Calculations on BAs (F-43m) with C replacing 1.56% of the B atoms (5.7×10²⁰ cm⁻³) (neutral dopants in a periodic supercell, undoped r2SCAN lattice parameters, without SOC) with LAK on r²SCAN geometries (remark: not checked against measurements; its carriers are neither clearly free nor bound) yield an impurity potential seen by electrons 0.01 eV from E$_{C}$ at a crystal momentum transfer of 0.66 Å⁻¹ (rms matrix element × V$_{cell}$) of 83 eV Å³.
Calculations on InGaZnO$_{4}$ (space group R3m) doped with 1.4×10²¹ cm⁻³ Ta on 11.1% of the Zn sites (crystal with separate Ga and Zn layers, neutral dopants in a periodic supercell, undoped r2SCAN lattice parameters, C$_{s}$ site symmetry, without SOC) with HSE06 on r²SCAN geometries (remark: not checked against measurements; another form is close in energy, and other methods may prefer it) yield an impurity potential seen by electrons 1.51 eV from E$_{C}$ at a crystal momentum transfer of 0.73 Å⁻¹ (rms matrix element × V$_{cell}$) of 32 eV Å³.
With r²SCAN, we obtain for cerium-doped cubic SrTiO$_{3}$ (space group Pm-3m), 12.5% Ti-site substitution, 2.1×10²¹ cm⁻³ (neutral dopants in a periodic supercell, undoped r2SCAN lattice parameters, without SOC) (remark: not checked against measurements; forms that distort the whole host were lower) an impurity potential seen by electrons 0.09 eV from E$_{C}$ at a crystal momentum transfer of 0.80 Å⁻¹ (rms matrix element × V$_{cell}$) of 140 eV Å³.
Calculations on Zn$_{2}$SnO$_{4}$ (P$_{4122}$) with W replacing 6.25% of the Zn atoms, i.e. 1.5×10²¹ W atoms per cm³ (charge-neutral periodic doping, site bonded to 6 oxygen atoms, cell fixed to the undoped r2SCAN lattice, dopant site symmetry 2, no spin-orbit interaction) with r²SCAN (remark: not checked against measurements) yield an impurity potential seen by electrons 1.69 eV from E$_{C}$ at a crystal momentum transfer of 0.81 Å⁻¹ (rms matrix element × V$_{cell}$) of 11 eV Å³.
With r²SCAN, we obtain for GaAs (F-43m) with B replacing 3.12% of the Ga atoms (6.9×10²⁰ cm⁻³) (neutral dopants in a periodic supercell, undoped r2SCAN lattice parameters, without SOC) (remark: not checked against measurements) an impurity potential seen by electrons 0.42 eV from E$_{C}$ at a crystal momentum transfer of 0.96 Å⁻¹ (rms matrix element × V$_{cell}$) of 87 eV Å³.
Calculations on Te_P-doped InAlP$_{2}$ (P-4m2) at 3.12% site fraction, 6.8×10²⁰ Te/cm³ (ordered alloy phase, periodic dopants in the neutral charge state, undoped r2SCAN lattice vectors, spin-orbit effects omitted) with HSE06 on r²SCAN geometries (remark: not checked against measurements) yield an impurity potential seen by electrons 0.14 eV from E$_{C}$ at a crystal momentum transfer of 1.11 Å⁻¹ (rms matrix element × V$_{cell}$) of 110 eV Å³.